Computed values

Formula	Case	Method	Remark	Result
amorphous InZnO_x (In/Zn = 1/1)	O atom (of a hydroxyl; neighbours Zn at 2.02 Å (which has 4 O), In at 2.21 Å (6 O), Zn at 2.27 Å (5 O); H at 0.990 Å; 0.99 Å from the defect) at interstitial H (charge +1; as a hydroxyl; nearest metals Zn at 2.4 Å, In at 2.5 Å, Zn at 2.6 Å, In at 2.6 Å and In at 2.7 Å)	r²SCAN with half a core hole	such values missed their lab check; a learned potential made the glass	shift in the O K-edge absorption threshold with respect to the same atom without the defect 1.61 eV; centre-of-gravity shift of the O K-edge absorption spectrum with respect to the same atom in the defect-free cell 1.39 eV
bare Ru(0001)	reaction C6H13S* + H2 → HexSH + H* at a full inhibitor layer of hexanethiol (bound by HexSH → C6H13S* + ½ H2; 5.7 per nm²), 1.57 nm² cell, gas at 10 Pa	transition-state theory on optB88-vdW//r²SCAN+rVV10	r2SCAN+rVV10 missed its lab check on layers' densities and losses; a higher saddle may lie on the way; a lower path may exist	log10(k_rev/s⁻¹) at 250 °C 12.2; decadic logarithm of the reaction probability per incident molecule at 250 °C -18.5
the aqueous cleavage of the Sb-O bond of Sb(OH)2-OSb(OH)2 (a cluster model of the native oxide of a III-V compound of Sb) by H2O2 (keeping its O-O bond)	3 further explicit waters, etchant at 1 mol/L, associative path	PBE0-D3(BJ)/SMD//B3LYP-D4	this method missed its lab check	reactant-complex free energy at 25 °C, referenced to the free reactants 11.7 kJ/mol; free energy of TS1 with respect to the isolated reactants at 25 °C (Sb–O formation with 2 H transfers) 60.6 kJ/mol; Gibbs free energy of the intermediate (adduct) relative to the separated reactants at 25 °C 24.9 kJ/mol; free energy of the product complex with respect to the isolated reactants at 25 °C 21.0 kJ/mol
4H-SiC	O_C-C_Si, most stable configuration of each charge state	DFT-HSE06	not checked against measurements	CTL (+1/0) referenced to the valence band edge, cell volume changed hydrostatically by -1.5% 2.473 eV; CTL (+1/0) referenced to the valence band edge, cell volume changed hydrostatically by +1.5% 2.465 eV; defect level E(+1/0) − E_v, (001) biaxial strain of -2% 2.386 eV; defect level E(+1/0) − E_v, (001) biaxial strain of +2% 2.355 eV; thermodynamic transition level (+1/0) relative to the valence band maximum, uniaxial stress along [100] giving -1% strain, energetically preferred orientation 2.395 eV; thermodynamic transition level (+1/0) relative to the valence band maximum, uniaxial stress along [100] giving +1% strain, energetically preferred orientation 2.425 eV
diamond cubic Si	Fe_i-Ge_Si, charge +1, spin 3/2, about Cs symmetry, nucleus: Si with 4 Si at 2.36 to 2.43 Å and 1 Fe at 2.68 Å, 2.68 Å from the atom with the most spin	PBEsol on HSE06 geometries	-	Voronoi atomic spin population ρ 0.012 electrons
amorphous InGaO_x (In/Ga = 1/2)	O atom (neighbours Ga at 1.83 Å (which has 4 O), Ga at 1.90 Å (3 O), Ga at 1.94 Å (5 O); 2.32 Å from the defect) at an O vacancy holding two H (charge +1; as H2; the missing O was bonded to 4 Ga; nearest metals Ga at 1.9 Å, Ga at 2.2 Å, Ga at 2.3 Å, Ga at 2.3 Å and Ga at 3.3 Å)	DFT-r2SCAN	not checked against measurements; a learned potential made the glass; this form is never the stable one in HSE06	isotropic component of the ¹⁷O hyperfine tensor -38.1 MHz; oxygen-17 principal hyperfine parameter A of smallest magnitude -26.5 MHz; ¹⁷O hyperfine coupling A_yy (intermediate-magnitude principal value) -26.6 MHz; largest-magnitude principal component of the oxygen-17 hyperfine interaction -61.0 MHz
amorphous In-Zn oxide (In:Zn = 5:1)	Zn atom (bonded to 3 O; to 4 O without the defect; 1.71 Å from the defect) at an O vacancy (charge 0; the missing O was bonded to 1 In and 2 Zn; nearest metals In at 1.7 Å, Zn at 1.7 Å, Zn at 2.6 Å, In at 3.5 Å and In at 3.6 Å)	DFT-r2SCAN	not checked against measurements; a learned potential made the glass; with the core hole its sign may differ	initial-state zinc 1s core-electron binding energy minus its mean value in the film without defects 0.72 eV; Zn 1s binding energy shift in the initial-state approximation, relative to the same atom without the defect 0.83 eV
hydroxylated rutile SnO2(110), with 4.7 terminal OH and 4.7 bridging OH per nm², after replacing 9.3 OH per nm² by Cl	reaction OH(surface) + HCl(g) → Cl(surface) + H2O(g), 1.29 nm² supercell	rev-vdW-DF2//r²SCAN+rVV10	not checked against measurements; sensitive to the slab's thickness	cumulative average reaction energy up to this coverage, starting from zero 0.03 eV; mean reaction energy between 7.0 nm⁻² and this coverage 0.46 eV
gas-phase reaction ZrH(NMe2)3 → ZrH(NMe2)2 + NMe2	-	ωB97M(2)//PBE0-D3(BJ)	not checked against measurements	bond dissociation energy at 298 K (as an enthalpy) 390.7 kJ/mol
reaction [Sb(HO2)2(OH)4]⁻ + H2O2 ⇌ [Sb(HO2)3(OH)3]⁻ + H2O in aqueous solution	ligand, in any protonation state: peroxide	PBE0-D3(BJ)/SMD//B3LYP-D4 with 12 explicit outer waters	not checked against measurements, and ωB97M-V/SMD's mean absolute error on binding constants is 1.8 log units	log K_eq at 25 °C -1.7
short-circuited SrMoO3(001)/wurtzite AlN(0001)/SrMoO3(001) capacitor with SrO-terminated electrodes	8 cation planes thick, cubic perovskite SrMoO3 strained to fit the film, single domain	r²SCAN+rVV10	not checked against measurements	mean cation–anion relative polar displacement along the plane normal in the bulk 0.59 Å
amorphous multicomponent oxide with In, Ga and Zn cations in a mole ratio of 3:1:2	In atom (bonded to 5 O at 2.06 to 2.22 Å), quenched, defect-free, sample ID 3	DFT-r2SCAN	such values missed their lab check, which had only other elements; a learned potential made the glass	¹¹⁵In NQCC (C_Q) 199 MHz; quadrupolar asymmetry 0.59
amorphous ZrO2	reaction Zr-O + H2O → Zr-OH + H-O of one molecule with one Zr-O bond, at one 2.05 Å bond picked as typical, with the attacked Zr bonded to 7 O, and the leaving O to 3 Zr at angles of 98° and 140° to the bond, before the molecule comes	r²SCAN+rVV10	a learned potential made the glass	atoms-in-molecules (AIM) charge on the Zr undergoing attack 2.67 e; Bader charge on the leaving O atom -1.34 e
Cu(111) (clean surface)	HfCl4 adsorbed on a full inhibitor layer of ethanol (bound by EtOH → C2H5O* + ½ H2; 4.7 per nm²), less one molecule per cell,, surface cell area 1.48 nm²	r²SCAN+rVV10	not checked against measurements; includes a rearrangement of the surface; the inhibitors move aside, over an unknown barrier	E_ads of the molecule (negative = bound) -2.54 eV
Cu3Au-type HfIr3	-	r²SCAN + Boltzmann transport with electron-phonon scattering	this method missed its lab check	resistivity due to electron-phonon scattering at 295 K 10.6 μΩ cm; phonon-limited electron mean free path at 295 K, calculated as ρλ divided by the phonon-limited resistivity 7.99 nm
ScCp3 adsorbed on Al/Sc-terminated Al3Sc(111)	-	rev-vdW-DF2	this method missed its lab check	chemisorption or physisorption energy (negative if bound) -1.47 eV; formation energy referenced to solid Sc and gas-phase CH4 and H2 13.21 eV
gas-phase silyl group transfer between MoCl4 and Si2H6 producing Mo(SiH3)Cl3 and SiH3Cl	-	ωB97X-D3(BJ)	-	d(Mo–Si) of the new bond in the first product 2.46 Å; Mayer bond order between the newly bonded Mo and Si atoms in the first product 1.04; Hirshfeld partial charge on the Mo atom of the first product 0.49 e; d(Si–Cl) of the new bond in the second product 2.05 Å; Mayer bond order of the new Si-Cl bond in the second product 1.13; Hirshfeld charge on Si in the second product 0.34 e
reaction PtCl2(CO)2* + Si* → PtCl(CO)2* + SiCl* on Si-terminated PtSi(011) (axes b < a < c)	-	harmonic transition-state theory on r²SCAN+rVV10//rev-vdW-DF2	the same calculation in rev-vdW-DF2 missed its lab check on barriers; a pose with a barely broken bond is lower; the saddle has no imaginary mode on a rigid slab	log10 of the forward reaction rate per site in s⁻¹ at unit coverages and 200 °C 10.6; log10 of the forward reaction rate per site in s⁻¹ at unit coverages and 300 °C 10.6; log10 of the forward reaction rate per site in s⁻¹ at unit coverages and 400 °C 10.7
amorphous HfO2 with 6.7 OH per nm²	reaction O-H* + HfCl4 → O-HfCl3* + HCl at a full inhibitor layer of 3-hexyne (bound by hexyne + H* → C6H11*; 2.5 per nm²), 1.19 nm² cell	optB88-vdW//r²SCAN+rVV10	not checked against measurements; includes a rearrangement of the surface; one patch of a glass that a learned potential made	apparent barrier (transition state vs. separated reactants) -0.31 eV; energy barrier with respect to the adsorbed state 1.09 eV; change in transition-state energy due to the inhibitor (inhibited − uninhibited, most favorable site on each) 1.18 eV; reaction energy from the separated reactants to the adsorbed products -0.48 eV; reaction energy to the fully separated products, referenced to the separated reactants -0.27 eV
an isolated pair of neutral Ar and Mn atoms	lowest electronic state found, classical scattering by the repulsive part of the potential, Ar striking Mn at rest, by laboratory energy	scalar-relativistic r²SCAN	not checked against measurements	nuclear stopping cross section at 173 eV 270 eV Å²; nuclear stopping cross section at 518 eV 466 eV Å²; nuclear stopping cross section at 1727 eV 796 eV Å²; nuclear stopping cross section at 5181 eV 1120 eV Å²
amorphous Si3N4 with 4.3 NH2 and 4.3 NH per nm²	reaction N-H* + SiH3Cl → N-SiH3* + HCl, 1.16 nm² cell, gas at 10 Pa	transition-state theory on ωB97M-V//r²SCAN+rVV10	not checked against measurements; its edge-sharing tetrahedra may be unusually reactive; one patch of a glass that a learned potential made; the adsorbed by-product has given its proton to another atom; the slab has a lower form	E_a for desorption of the gaseous product (Arrhenius, 250 °C) 0.82 eV; lg(k_des/s⁻¹) for gaseous product desorption, T = 250 °C 8.5
α-cristobalite SiO2(101) surface with 4.9 single silanol groups per nm²	B atom (bonded to 3 H, and to O of the surface) of intact adsorbed BH3, coverage 0.61 × 10¹⁴ cm⁻²	HSE06 ΔSCF on r²SCAN+rVV10 geometries	its lab check passed, but had no case like this	B 1s core ionization energy (relative to the vacuum level of the surface with no adsorbate, calibrated using one experimental peak) 194.76 eV
(110) face of molybdenum with a half monolayer of atomic oxygen adsorbed in threefold hollow positions (2×1 periodicity)	reaction Hf(NMe2)4 → HfC6H18N3* + C2H6N* (Hf(NMe2)4 = tetrakis(dimethylamido)hafnium), surface cell area 1.12 nm², p = 10 Pa	transition-state theory on rev-vdW-DF2//r²SCAN+rVV10	this method missed its lab check on sticking probabilities; no saddle was found; the adsorbed molecule has a nearly broken bond; the product can fall back, so it assumes a further step that takes 1 s	log10 of the net turnover frequency in s⁻¹ at 150 °C, neglecting competing reactions 4.1; log10 of the net turnover frequency in s⁻¹ at 250 °C, neglecting competing reactions 4.1; log10 of the net turnover frequency in s⁻¹ at 350 °C, neglecting competing reactions 2.1; log10 of the net turnover frequency in s⁻¹ at 450 °C, neglecting competing reactions -1.0
perovskite-type SrTiO3	(001) film clamped to the lattice of SrNbO3, space group Ima2, pseudocubic axes a ≤ b	DFT (LDA)	the same calculation in PBEsol on the r2SCAN+rVV10 structure missed its lab check	optical dielectric constant along the a axis 5.54; clamped-ion permittivity along the b axis 5.54; ε_∞ along c 5.99